(224̄1) twin boundary in MoP with the WC structure | RPBE (remark: not checked against measurements) | specific grain boundary energy 1.692 J/m2
Al–amidinate bond cleavage in Al(N(CH₃)₂)(Me-amd)* yielding Al(N(CH₃)₂)* + Me-amd* on RhAl(110) with Al/Rh termination, Me-amd: N,N'-dimethylacetamidinate | harmonic transition-state theory on r2SCAN+rVV10//rev-vdW-DF2 (remark: the same calculation in rev-vdW-DF2 missed its lab check on barriers) | log₁₀ of the forward rate constant kf (s⁻¹) at 200 °C 0.1 | log₁₀ of the forward rate constant kf (s⁻¹) at 300 °C 2.2 | log₁₀ of the forward rate constant kf (s⁻¹) at 400 °C 3.7 | log10(k_rev/s⁻¹) at 300 °C, per site at unit coverages 6.8
bare Cu(111) surface, one impact of a neutral 25 eV Ar atom, 0° off-normal, 0 K slab, initial line of flight 1.39 and 1.43 Å from two Cu atoms of the top layer, depth z positive into the slab from the outermost host atom | r2SCAN molecular dynamics (remark: one trajectory, not a mean) | slab kinetic energy at 36.6 fs 8.33 eV | slab kinetic energy at 78.4 fs 13.12 eV | slab kinetic energy at 111.6 fs 7.55 eV | slab kinetic energy at 140.1 fs 6.36 eV | slab kinetic energy at 168.5 fs 7.53 eV | slab kinetic energy at 192.2 fs 7.12 eV
the aqueous oxidation of the Ga-As bond of GaCl2(H2O)-AsH2 (a cluster model of GaAs) by Br2, 3 further explicit waters, etchant at 1 mol/L, multistep oxidation | r2SCAN-D4/SMD//B3LYP-D4 (remark: this method missed its lab check; in ωB97M-V/SMD it lies below a neighboring minimum, so is no barrier from that side; includes the metal's uptake of water; the metal may hold too few waters) | ΔG(TS5) vs. separated reactants (H transfer, 25 °C) -133.7 kJ/mol
gas-phase reaction SiF4(thf) → SiF4 + THF, thf: tetrahydrofuran | PBE0-D3(BJ) | Si-O internuclear distance to the outgoing ligand in the undissociated reactant 2.243 Å | total bond order to the leaving ligand (Wiberg-Mayer analysis) 0.21 | relaxed force constant (1/compliance constant) of the scissile bond 6 N/m | Σq_Bader over the atoms of the leaving ligand, reactant state 0.05 e | electronic dissociation energy to unrelaxed fragments 73 kJ/mol
P-4m2 Si₃Ge doped with 1.5×10²¹ cm⁻³ In (12.5% of the Ge sites), neutral dopants arranged periodically in an ordered alloy, fixed undoped r2SCAN cell, without spin-orbit interaction | HSE06 on r2SCAN geometries (remark: not checked against measurements) | depth of the Fermi level below the VBM (pristine host, same hole density, compensating jellium) 0.434 eV
bcc W(110) surface with randomly deposited H at a coverage of 7.9 atoms/nm² after annealing, mean of 2 realizations, slab cross-section 114 Å² | PBEsol + Boltzmann transport (remark: the same calculation in r2SCAN missed its lab check) | 1 − p, with p the Fuchs specularity parameter (0 for specular reflection) 0.260 | Δρ·d per surface, thick-film limit, averaged over current directions 3.49 μΩ cm nm | (ρ − ρ_bulk)·d per surface of a thick film, current parallel to [001] 3.15 μΩ cm nm | (ρ − ρ_bulk)·d per surface of a thick film, current parallel to [11̄0] 3.83 μΩ cm nm
otherwise clean Si(001)-2×1, reaction GeH3* → GeH2* + H* (decomposition of an adsorbed fragment; the group's H moves to a surface Si atom that is bonded to its site, and its Ge atom bonds to a surface Si atom that is bonded to its site) at neighbouring atoms of two dimers in one row (Si-GeH3 and Si-H), 2.36 nm² cell | r2SCAN+rVV10 (remark: a state with two lone dangling bonds may have a lower, spin-polarized form; the path was followed in a higher electronic state) | zero-point energy correction to the reaction energy 0.01 eV